* C13H14BrNO in No. 4: r²SCAN+rVV10 formation energy -0.10 eV per atom
* BiPdCl6 in C2/m: r²SCAN+rVV10 shortest Pd–Cl distance 2.31 Å, shortest Bi–Cl distance 2.72 Å
* La5Pb3S in No. 193: DFT-r2SCAN product of resistivity and electron mean free path along the least favourable axis 83.9 ×10⁻¹⁶ Ω m², spin polarisation of the current 71 %
* Nb4MoRu in No. 123: DFT-r2SCAN volume 16.8 Å³/atom
* Ba2CuTi2F14 in C2/c: DFT-r2SCAN electron effective mass for density of states calculations 17 mₑ, CB effective density of states at room temperature 1.8e+21 cm⁻³, gap to the next-higher conduction band in the same spin channel 0.00 eV, spin splitting between the conduction band edges 0.75 eV, m_h* (DOS) 19 mₑ, valence-band effective DOS at room temperature 2.2e+21 cm⁻³
* YMg2 in No. 227: DFT-r2SCAN wavelength of the reflectance dip 610 nm, reflectivity at the bottom of the spectral dip 43 %
* Ce3Y2ThS6 in C2/m: DFT-r2SCAN plasma frequency 3.07 eV, square root of the mean-square Fermi velocity 3.56 ×10⁵ m/s, figure of merit ρ_0λ 20.3 ×10⁻¹⁶ Ω m², lowest Drude plasma frequency 2.94 eV, largest principal value of ω_p 3.21 eV, electrical resistivity times electron mean free path (ρ·λ) for transport along the best axis 18.3 ×10⁻¹⁶ Ω m²
* ScB2C in No. 55: DFT-r2SCAN bulk modulus B_0 201 GPa